First-principles data

AuTiZr [I4mm, No. 107], in the unit cell of ZrTiPd
functional: HSE06 hybrid DFT
calculated electronic band gap: 0.00 eV

Mg2ZnSn3O6 [Fmm2]
functional: GGA-PBEsol
calculated electronic band gap: 1.59 eV

CdRb$_{2}$Cl$_{2}$Br$_{2}$ [I4/mmm, No. 139]
functional: HSE06 hybrid DFT
calculated electronic band gap: 4.05 eV

AgSbTe$_{2}$ [R-3m, No. 166]
functional: GGA-PBEsol
calculated electronic band gap: 0.00 eV
measured: AgSbTe2 (rocksalt, Fm-3m): band gap = 0.01 eV

post-perovskite MgSiO$_{3}$, sheared by +3.38% between the [010] and [100] axes
functional: HSE06 hybrid DFT
calculated electronic band gap: 7.09 eV
measured: unstrained MgSiO3 (enstatite, Pbca): band gap = 8.8 eV (300 K, normal-incidence specular reflectance)

CsAsS2 [R-3m]
functional: rSCAN
calculated electronic band gap: 1.01 eV

Ga$_{3}$AuLa [I4mm, No. 107]
functional: r2SCAN meta-GGA
calculated electronic band gap: 0.00 eV

Mg$_{3}$Ir$_{2}$Fe [P4/mmm, No. 123]
functional: BLYP
remark: not the ground state
calculated electronic band gap: 0.00 eV

MgB [R-3m, No. 166]
functional: WC
calculated electronic band gap: 0.00 eV

K2Na2ThS4 [C2/m]
functional: GGA-PBEsol
calculated electronic band gap: 2.64 eV

Al$_{4}$CuTi [P4/mmm, No. 123]
functional: HSE06 hybrid DFT
calculated electronic band gap: 0.00 eV

NiSrSi$_{2}$ [R-3m, No. 166]
functional: HSE06 hybrid DFT
calculated electronic band gap: 0.00 eV